amorphous InGaZnO4, O atom (bonded to 1 In, 1 Ga and 2 Zn at 1.97 to 2.16 Å), defect-free, quenched sample 7 by r²SCAN with semicore states (remark: such values missed their lab check; a learned potential made the glass) => ¹⁷O NMR quadrupolar coupling parameter C_Q -1.92 MHz